First-principles data

Compound; Case; Theory; Remark; Result
SiCl4 adsorbed on germanium (100)-(2×1) terminated with one Cl per dimer atom; undissociated, 0.78 molecules/nm²; rev-vdW-DF2//r2SCAN+rVV10; not checked against measurements; binding energy to the surface (negative if bound) -0.24 eV
atomic F adsorbed on bare Si0.5Ge0.5(100), with buckled dimers (p(2×2)); adsorbate density 0.82 nm^-2; rev-vdW-DF2//r2SCAN+rVV10; "the same calculation in r2SCAN+rVV10 missed its lab check; one random arrangement of the alloy"; "binding energy to the surface (negative if bound) -5.39 eV; adsorption energy referenced to half a gas-phase F2 molecule -4.21 eV"
enol Hacac on the unpassivated aluminum (111) surface; undissociated, 0.91 molecules/nm²; r2SCAN+rVV10; this method missed its lab check; binding energy to the surface (negative if bound) -1.11 eV
EtI adsorbed on bare Mo(110); undissociated, 0.89 molecules/nm²; rev-vdW-DF2; "the same calculation in r2SCAN+rVV10 missed its lab check; at best metastable, as a reacted form is lower in r2SCAN+rVV10"; binding energy to the surface (negative if bound) -1.41 eV
SiHI3 adsorbed on the Ni/Si termination of NiSi(111); -; optB88-vdW//rev-vdW-DF2; the same calculation in rev-vdW-DF2 missed its lab check; "ΔE_ads (negative for stable adsorption) -0.86 eV; formation energy relative to HI(g), SiH4(g) and H2(g) -2.93 eV"
atomic H adsorbed on TiN(111), with a full layer of NH in the places of the next N; adsorbate density 1.08 nm^-2; RPA@PBEsol//r2SCAN+rVV10; "not checked against measurements; an idealized termination"; binding energy to the surface (negative if bound) -2.20 eV
pyrrole adsorbed on fluorinated monoclinic HfO2(-111), with 18.3 F per nm²; coverage 0.76 per nm², intact; HSE06-D3//r2SCAN+rVV10; "not checked against measurements; the surface is metastable, as it has a lower form; a bond of the surface opens"; binding energy to the surface (negative if bound) -0.83 eV
SiH4 adsorbed on bare α-Al2O3(0001); coverage 0.73 per nm², intact; r2SCAN+rVV10; "not checked against measurements; at best metastable, as a reacted form is lower in r2SCAN+rVV10"; binding energy to the surface (negative if bound) -0.54 eV
SiF4* on Ir(111); -; optB88-vdW//rev-vdW-DF2; the same calculation in rev-vdW-DF2 missed its lab check; "ΔE_ads (negative for stable adsorption) -0.30 eV; formation energy relative to HF(g), SiH4(g) and H2(g) -5.66 eV"
HfF4 adsorbed on amorphous SiO2 with 4.1 F per nm²; undissociated, 0.69 molecules/nm²; RPBE-D3//r2SCAN+rVV10; "not checked against measurements; one small patch, and a learned potential made the glass; the surface is metastable, as it has a lower form"; binding energy to the surface (negative if bound) 0.00 eV
H2O on monoclinic ZrO2(001) after fluorination to 7.5 bridging F per square nanometre; undissociated, 0.93 molecules/nm²; r2SCAN+rVV10; not checked against measurements; binding energy to the surface (negative if bound) -1.25 eV
CH3NH2 adsorbed on Si-terminated C49-TiSi2(021) (axes a < c < b); -; r2SCAN+rVV10//rev-vdW-DF2; the same calculation in rev-vdW-DF2 missed its lab check; "ΔE_ads (negative for stable adsorption) -1.12 eV; formation energy relative to CH4(g), NH3(g) and H2(g) 0.03 eV"
SiCl4 on CH3-terminated Si(111), all top-layer Si dangling bonds capped by CH3; undissociated, 0.87 molecules/nm²; RPA+rSE@PBEsol//r2SCAN+rVV10; not checked against measurements; binding energy to the surface (negative if bound) -0.29 eV
CH3NH2 adsorbate on CoSi2(111), Si-terminated; -; rev-vdW-DF2; this method missed its lab check; "ΔE_ads (negative for stable adsorption) -1.16 eV; formation energy relative to CH4(g), NH3(g) and H2(g) -0.12 eV"
Ru(EtCp)2 adsorbed on Ru/Si-terminated CsCl-type RuSi(110); -; rev-vdW-DF2; this method missed its lab check; "ΔE_ads (negative for stable adsorption) -0.90 eV; formation energy, ΔE_form, using solid Ru, CH4 gas and H2 gas as references 13.22 eV"
ClF3 adsorbed on hydroxylated hexagonal La2O3(0001), with 10.0 OH per nm²; coverage 0.83 per nm², intact; ωB97M-V//r2SCAN+rVV10; "not checked against measurements; one of several forms of this termination; the surface is metastable, as it has a lower form; at best metastable, as a reacted form is lower in r2SCAN+rVV10"; binding energy to the surface (negative if bound) -1.49 eV
acetylacetone (enol) adsorbed on a free monolayer of MoS2, with one top S in 16 missing; undissociated, 0.72 molecules/nm²; rev-vdW-DF2//r2SCAN+rVV10; not checked against measurements; binding energy to the surface (negative if bound) -0.52 eV
SiCl4 adsorbed on Si-terminated tetragonal MoSi2(112) precovered with 7.3 N per nm²; 1.24 nm² cell; rev-vdW-DF2; "this method missed its lab check on clean surfaces; the surface itself rearranges; the layer has a lower arrangement that the search missed; may include a further rebuilding of the surface"; "ΔE_ads (negative for stable adsorption) -0.52 eV; adsorption energy relative to that on the clean surface (positive = destabilized) -0.11 eV"
EtCOOH adsorbed on W(110), with half a layer of O in threefold hollows (2×1); undissociated, 0.88 molecules/nm²; vdW-DF2; not checked against measurements; binding energy to the surface (negative if bound) -0.92 eV
CO* on Ru(10-15); -; optB88-vdW//rev-vdW-DF2; the same calculation in rev-vdW-DF2 missed its lab check; "ΔE_ads (negative for stable adsorption) -2.03 eV; formation energy relative to CH4(g), H2O(g) and H2(g) 0.60 eV"
C2H4 adsorbed on hydroxylated rutile SnO2(110), with 4.7 terminal OH and 4.7 bridging OH per nm²; coverage 0.78 per nm², intact; r2SCAN+rVV10; "not checked against measurements; depends on the slab's thickness"; binding energy to the surface (negative if bound) -0.29 eV
HCl adsorbed on fluorinated anatase TiO2(001), with 4.7 terminal F per nm²; coverage 0.78 per nm², intact; ωB97M-V//r2SCAN+rVV10; "not checked against measurements; the real surface's reconstruction is left out"; binding energy to the surface (negative if bound) -0.36 eV
EtOH adsorbed on fluorinated wurtzite ZnO(10-10), with 11.9 F per nm²; undissociated, 0.75 molecules/nm²; ωB97M-V//r2SCAN+rVV10; "not checked against measurements; the surface is metastable, as it has a lower form"; binding energy to the surface (negative if bound) -1.03 eV
ethyl alcohol adsorbed on an uncovered titanium (0001) surface; undissociated, 0.84 molecules/nm²; r2SCAN+rVV10; "this method missed its lab check; the slab's magnetism is unchecked; the slab's magnetism is probably much exaggerated; at best metastable, as a reacted form is lower in r2SCAN+rVV10"; binding energy to the surface (negative if bound) -0.92 eV
HfCp(NMe2)3 adsorbed on a free sheet of graphene; coverage 0.77 per nm², intact; r2SCAN+rVV10; not checked against measurements; binding energy to the surface (negative if bound) -0.69 eV
In(NMe2)3 adsorbed on bare bixbyite In2O3(111); undissociated, 0.56 molecules/nm²; RPBE-D3//r2SCAN+rVV10; "not checked against measurements; counts from the monomer, though the vapour can be largely dimers"; binding energy to the surface (negative if bound) -3.00 eV
MoF3 adsorbate on Mo5Si3(110), Si-terminated; -; optB88-vdW//rev-vdW-DF2; the same calculation in rev-vdW-DF2 missed its lab check; "ΔE_ads (negative for stable adsorption) -3.34 eV; formation energy, ΔE_form, using solid Mo, HF gas and H2 gas as references -2.17 eV"
EtOH adsorbed on bare GaN(10-10); coverage 1.01 per nm², intact; ωB97M-V//r2SCAN+rVV10; "not checked against measurements; at best metastable, as a reacted form is lower in r2SCAN+rVV10"; binding energy to the surface (negative if bound) -1.69 eV
AlFI2 adsorbed on the Al/Co termination of CoAl(110); -; rev-vdW-DF2; "this method missed its lab check; an adsorbate has partly split; some starts fell apart, so it may be short-lived"; "ΔE_ads (negative for stable adsorption) -3.51 eV; ΔE_form (ref. Al(s), HF(g), HI(g), H2(g)) -6.55 eV"
adsorbed MoF6 on β-Ga2O3(010) after fluorination to 2.9 terminal plus 8.7 bridging F per nm²; undissociated, 0.73 molecules/nm²; RPBE-D3//r2SCAN+rVV10; "not checked against measurements; the surface is metastable, as it has a lower form"; binding energy to the surface (negative if bound) -0.14 eV
HNEt2 adsorbed on bare RuAl(110); undissociated, 1.00 molecules/nm²; vdW-DF2; the same calculation in r2SCAN+rVV10 missed its lab check; binding energy to the surface (negative if bound) -0.85 eV
SiBr4 adsorbed on bare NiAl(110); coverage 1.08 per nm², intact; vdW-DF2; "the same calculation in r2SCAN+rVV10 missed its lab check; at best metastable, as a reacted form is lower in r2SCAN+rVV10"; binding energy to the surface (negative if bound) -0.42 eV